Computed values

Na3 Sb1 Te4 (No. 221)
functional: PET-OMat-S (machine-learned potential)
remark: without LO-TO splitting
highest zone-center phonon frequency: 169 cm⁻¹